DFT results

Formula & Symmetry & Functional & Result \\
\hline
HoB2 & P6/mmm & B3LYP & energy of formation -0.6 eV per atom \\
zabuyelite (Li2CO3) & C2/c & GGA-PBE & electronic permittivity 2.38 \\